r²SCAN gives Tl2Pt(CN)4 (P2_1/c) a C–N nearest-neighbor distance of 1.16 angstrom, a Pt–C nearest-neighbor distance of 1.98 angstrom and a Tl–N nearest-neighbor distance of 2.80 angstrom. r²SCAN predicts that ZrNbCo2 (P2_1/m) has a Nb–Co nearest-neighbor distance of 2.52 angstrom and a Zr–Co nearest-neighbor distance of 2.67 angstrom. r²SCAN gives Cs2Sb2OF10 (P2/c) a Sb–F nearest-neighbor distance of 1.90 angstrom, a Sb–O nearest-neighbor distance of 1.93 angstrom and a Cs–F nearest-neighbor distance of 2.97 angstrom. r²SCAN gives ScHf5Co6 (Immm) a Hf–Co nearest-neighbor distance of 2.72 angstrom and a Sc–Co nearest-neighbor distance of 2.76 angstrom. r²SCAN+rVV10 gives KGdHgS3 (Cmcm) a Hg–S nearest-neighbor distance of 2.46 angstrom, a Gd–S nearest-neighbor distance of 2.80 angstrom and a K–S nearest-neighbor distance of 3.18 angstrom. r²SCAN predicts that LiF3 (R-3m) has a first-neighbor distance r(F–F) of 1.69 angstrom and a Li–F nearest-neighbor distance of 2.01 angstrom. r²SCAN predicts that HfTa2Rh5 (Pbam) has a Ta–Rh nearest-neighbor distance of 2.62 angstrom and a Hf–Rh nearest-neighbor distance of 2.67 angstrom. r²SCAN gives Y2ZnIn2 (C2/m) a Zn–In nearest-neighbor distance of 2.66 angstrom and an Y–In nearest-neighbor distance of 3.14 angstrom. r²SCAN gives CaMg5Ga2 (Immm) a Mg–Ga nearest-neighbor distance of 2.73 angstrom and a Ca–Ga nearest-neighbor distance of 3.22 angstrom. r²SCAN gives HgTl2Pb2 (I4/mmm) a Hg–Tl nearest-neighbor distance of 3.35 angstrom and a first-neighbor distance r(Pb–Pb) of 3.40 angstrom. r²SCAN predicts that Tl3Ag(SeO4)2 (P-3m1) has a Se–O nearest-neighbor distance of 1.64 angstrom, an Ag–O nearest-neighbor distance of 2.49 angstrom and a Tl–O nearest-neighbor distance of 2.62 angstrom. r²SCAN+rVV10 gives Cs2RbTlBr6 (P2_1/c) a Tl–Br nearest-neighbor distance of 2.75 angstrom, a Rb–Br nearest-neighbor distance of 3.26 angstrom and a Cs–Br nearest-neighbor distance of 3.58 angstrom.